Computed values

| formula | symmetry | method | B0 [GPa] | experiment |
|---|---|---|---|---|
| Mg2SnPBr3 | P4/mmm, No. 123 | MACE-MPA-0 (machine-learned potential) | 35 | - |
| Mn2SbBi | P-6m2, No. 187 | MACE-MPA-0 (machine-learned potential) | 62 | - |
| In2AlGaSb4 | Pm | PET-OMAD-S (machine-learned potential) | 45 | - |
| BeCd4Se2Te3 | Cm, No. 8 | PET-OMAD-S (machine-learned potential) | 47 | - |
| Sr4AlTaO8 | C2/m | SevenNet-0 (machine-learned potential) | 120 | - |
| Au4O3S3 | C2 | DFT (LDA) | 82 | - |
| TiNbRu4Al2 | R-3m, No. 166 | PET-OMat-S (machine-learned potential) | 213 | - |
| WGeSi | I4mm, No. 107 | DFT-PBE | 196 | - |
| Na4SbVAs4 | I222, No. 23 | DFT-PBE | 26 | - |
| sulfur | Pm-3m, No. 221 | PBE+D3(BJ) | 91 | S (orthorhombic, Fddd): bulk modulus = 7.7 GPa |
| In2Ga2SSe3 | P3m1 | SevenNet-l3i5+D3(BJ) (machine-learned potential) | 32 | - |
| ordered Cs0.25Rb0.75Cl0.5Br0.5 | I4/mmm, No. 139 | PET-OMAD-S (machine-learned potential) | 14 | - |
| ordered Mg0.25Cd0.5Zn0.25Te0.25S0.75 | P1, No. 1 | PET-OMat-S (machine-learned potential) | 50 | - |
| copper | - | DFT (r2SCAN) | 163 | bulk modulus = 138 GPa (293 K) |
| TiSiO4 | F-43m | DFT-PBEsol | 117 | - |
| ordered Al0.25In0.75Sb0.75As0.25 | R3m, No. 160 | DFT-PBEsol | 47 | - |